Simulation summary

crystal; space group; theory; high-frequency dielectric constant ε∞ in the independent-particle approximation; difference in optical absorption threshold between polarizations [eV]; theoretical optical absorption edge minus bandgap [eV]
InSiTe3; R-3, No. 148; an independent-particle absorption spectrum (r²SCAN, shifted to HSE06's gap); 11.57; 0.06; 0.19